{"compound": "Ti₈C₅", "space_group": "#166", "method": "PBEsol", "formation energy per atom [eV atom⁻¹]": -0.83}
{"compound": "Ti₇WC₄", "space_group": "#160", "system": "neutral V_C center (next to 5 Ti and 1 W), 24-atom cell, from the pure elements", "method": "optB88-vdW", "remark": "doubtful: it includes the strain energy of another functional's geometry", "formation enthalpy [eV]": 2.86}
{"compound": "wurtzite beryllium monoxide (11-20) surface", "system": "10.8 Å film", "method": "MACE-MPA-0 (machine-learned potential)", "γ_surf [J/m²]": 1.49}
{"compound": "MgHgSeTe", "space_group": "P3m1", "system": "(11-20) surface, 6.7 Å film", "method": "PBEsol", "γ_surf [J/m²]": 0.25}
{"compound": "SnBiSbTe₄", "space_group": "#160", "method": "HSE06", "theoretical energy band gap [eV]": 0.49}
{"compound": "Na₃Cu₂F₅", "space_group": "#139", "method": "PBEsol", "formation energy per atom [eV atom⁻¹]": -1.92}
{"compound": "GeSi₂N₄", "space_group": "#6", "system": "neutral V_Ge center (site 1 of 2), 28-atom cell", "method": "HSE06", "theoretical gap between the highest occupied and lowest unoccupied levels [eV]": 0.939, "maximum spin magnetic moment on a single atom [μ_B]": 0.613}
{"compound": "Ta₃CrTe₃Se₅", "system": "ultrathin sheet", "method": "LDA", "formation energy per atom [eV atom⁻¹]": -0.50}
{"compound": "IrMoO₅ (010) surface", "space_group": "#38", "system": "3.9 Å film", "method": "PBE", "electron work function [eV]": 5.77}
{"compound": "dialuminum triselenide", "space_group": "#146", "system": "Sb_Se center (site 2 of 4), 1 in 24", "observed": "undoped Al2Se3 (α): band gap = 3.1 eV", "method": "r2SCAN", "theoretical widest band gap in the vicinity of the Fermi level [eV]": 1.681, "theoretical gap between the highest occupied and lowest unoccupied levels [eV]": 0.000}
{"compound": "ordered WSe₁.₅S₀.₅", "space_group": "#8", "system": "ultrathin sheet, 2 layers", "method": "PBE+D3(BJ)", "theoretical energy band gap [eV]": 1.21}
{"compound": "tetragonal CsAuCl3 perovskite", "space_group": "I4/mmm", "system": "neutral Cs vacancy, 30-atom cell, from the pure elements", "method": "PBEsol", "formation enthalpy [eV]": 4.68}
{"compound": "B₂Al₃P₄As", "space_group": "#160", "system": "O_P center (site 2 of 4), 1 in 16", "method": "r2SCAN", "average distance from the impurity site to the 4 nearest atoms [Å]": 2.264, "volume change per atom [%]": 0.690}
{"compound": "TaNbO₅", "space_group": "#12", "system": "neutral V_Ta center, 28-atom cell, from the pure elements", "method": "r²SCAN+rVV10", "remark": "doubtful: it includes the strain energy of another functional's geometry", "formation enthalpy [eV]": 18.07}
{"compound": "YSc₄N₅", "space_group": "#12", "method": "r2SCAN", "length of lattice vector a [Å]": 10.77, "cell length b [Å]": 3.246, "lattice constant c [Å]": 7.967}
{"compound": "Mg₅ZnO₆ (100) surface", "space_group": "#12", "system": "6.3 Å film", "method": "PBE", "remark": "doubtful: it includes the strain energy of another functional's geometry", "γ_surf [J/m²]": 0.95}